Task: estimate the r2SCAN on r2SCAN+rVV10 geometries result for a surface Cu atom (bonded to H and 8 Cu; level with the adsorbate-free surface's top heavy atom; one of 6 alike) beside the adsorbed product of the step H2 → H* + H* (H2 dissociates at a bond to H) on bare Cu(100) (coverage 0.99 per nm²) (remark: the product may have lower forms).
Answer: net Bader charge of the copper atom in the ground state 0.05 e, Bader atomic charge q(Cu) in the core-hole final state, hole charge counted 0.52 e and max–min spread in initial-state Cu 2p3/2 chemical shifts among like atoms 0.06 eV